{"compound": "Br6 Rb1 V2", "space_group": "C2/m", "method": "r2SCAN+U+rVV10", "V 3d contribution to N(E_F) in states per eV per V atom": 1.49, "Br 4p contribution to N(E_F) in states per eV per Br atom": 0.11}